Simulation summary

* MnNi5Sb (P4/mmm): r2SCAN computed band gap 0.00 eV
* MgSrPH (R-3m): r2SCAN shifted to the HSE06 gap refractive index at long wavelengths 2.34, electronic permittivity 5.47, refractive index at 589 nm 2.52, birefringence at long wavelengths 0.052, birefringence at 589 nm 0.084, onset of direct absorption at 1 per μm 3.07 eV
* InIrRhZr (I-4m2): r2SCAN (remark: metallic, and in good metals electrons carry most of the heat) electronic thermal conductivity by Wiedemann Franz at 300 K 67 W/(m K), bulk over shear modulus 2.27, longitudinal sound speed 5.05 km/s, transverse sound speed 2.66 km/s, mean sound speed 2.98 km/s, Debye temperature 345 K, minimum lattice thermal conductivity 0.87 W/(m K)
* ZnFe5Sc2B2 (P4/mbm): r2SCAN nearest neighbours (Fe–B) 2.14 Å, nearest neighbours (Sc–B) 2.51 Å, nearest neighbours (Fe–Zn) 2.58 Å